Crystal; Case; Method; Remark; ΔE_ads, reactive, from the gas phase (exothermic < 0) [eV]
PCl₃/Ge(100)-p(2×2), clean surface with buckled dimers; coverage 0.78 per nm², reacted: split into PCl2 (on Ge) and Cl (on Ge), 1 P-Cl bond opened; RPBE-D3//r²SCAN+rVV10; "the same calculation in r2SCAN+rVV10 missed its lab check; other products may be lower"; -2.03
HfCl₄ adsorbed on amorphous SiO₂ functionalized with Si-CH₃ groups at 4.1 per nm²; coverage 0.69 per nm², reacted: split into HfCl3 (on O) and Cl (on Si), 1 Hf-Cl bond opened; ωB97M-V//r²SCAN+rVV10; "not checked against measurements; one small patch, and a learned potential made the glass; other products may be lower"; -1.42
HCl on a (2×2)-O overlayer at hcp hollows on Ru(0001), θ_O = 1/4 ML; coverage 0.99 per nm², reacted: split into Cl (on Ru) and H (on Ru), 1 Cl-H bond opened; RPBE; "not checked against measurements; other products may be lower"; -0.87
SiH₂Cl₂ on GaN(0001) terminated by a 3:1 mix of OH and H₂O on the top Ga atoms; coverage 0.95 per nm², reacted: split into SiOH3Cl (with OH from the surface, unbound) and Cl (on Ga), 1 Si-Cl bond opened; RPBE-D3//r²SCAN+rVV10; "not checked against measurements; the slab has an unscreened polarization field; the surface is metastable, as it has a lower form; other products may be lower"; -0.96
HfCl₄ on the fully Si–F terminated Si(111) surface; coverage 0.87 per nm², reacted: split into HfFCl3 (with F from the surface, on F) and Cl (on Si), 1 Hf-Cl bond opened; RPBE-D3//r²SCAN+rVV10; "not checked against measurements; an idealized termination; other products may be lower"; -0.21
MgCp2 adsorbed on bare θ-TaN(0001), ending in Ta; coverage 1.12 per nm², reacted: split into MgC10H8 (on Ta) and 2 × H (on Ta), 5 Mg-C and 2 C-H bonds opened; r²SCAN+rVV10; "this method missed its lab check; the surface is metastable, as it has a lower form; other products may be lower"; -6.84
TMG on clean Ni(111); coverage 1.20 per nm², reacted: split into GaCH3 (on Ni) and 2 × CH3 (on Ni), 2 Ga-C bonds opened; rev-vdW-DF2; the same calculation in r2SCAN+rVV10 missed its lab check; -2.50
AlH3(NMe3) adsorbed on bare CoSi2(111), ending in a Si-Co-Si trilayer; coverage 0.91 per nm², reacted: split into AlC3H11N (on Co and Si) and H (on Co), 1 Al-H bond opened; vdW-DF2; "not checked against measurements; other products may be lower"; -1.09
W(CO)₆ adsorbed on the bare (111) facet of Rh; coverage 1.01 per nm², reacted: split into WC4O4 (on Rh) and 2 × CO (on Rh), 2 W-C bonds opened; rev-vdW-DF2; "the same calculation in r2SCAN+rVV10 missed its lab check; other products may be lower"; -3.96
SnBr₄ adsorbed on the bare (111) facet of Cu; coverage 1.14 per nm², reacted: split into SnBr2 (on Cu) and 2 × Br (on Cu), 2 Br-Sn bonds opened; r²SCAN+rVV10; this method missed its lab check; -4.36
HBr on the clean bixbyite In₂O₃(111) surface; coverage 0.56 per nm², reacted: split into Br (on In) and H (on O), 1 Br-H bond opened; ωB97M-V//r²SCAN+rVV10; "not checked against measurements; other products may be lower"; -3.11
NMe3 adsorbed on Co(0001), with a full layer of H in fcc hollows; coverage 1.19 per nm², reacted: C3H10N (with H from the surface, unbound); rev-vdW-DF2; "not checked against measurements; other products may be lower"; -0.50
TiCl₄ on the W-ended clean WC(0001) slab; coverage 1.14 per nm², reacted: split into TiCl2 (on W) and 2 × Cl (on W), 2 Ti-Cl bonds opened; vdW-DF2; "the same calculation in r2SCAN+rVV10 missed its lab check; other products may be lower"; -2.18
SiCl₄ on Ir(111) bearing a (2×2) quarter layer of O at fcc sites; coverage 0.98 per nm², reacted: split into SiCl3 (on Ir and O) and Cl (on Ir), 1 Si-Cl bond opened; vdW-DF2; "not checked against measurements; other products may be lower"; -1.27
atomic O adsorbed on aminated monoclinic HfO2(001), with 3.8 bridging NH2 and 3.8 bridging OH per nm²; coverage 0.95 per nm², reacted: NOH2 (with NH2 from the surface, on Hf); RPBE-D3//r²SCAN+rVV10; "not checked against measurements; the surface is metastable, as it has a lower form; other products may be lower"; -3.33
HBr adsorbed on a bare anatase TiO₂(101) slab; coverage 0.86 per nm², reacted: split into Br (on Ti) and H (on O), 1 Br-H bond opened; rev-vdW-DF2//r²SCAN+rVV10; "not checked against measurements; other products may be lower"; -0.95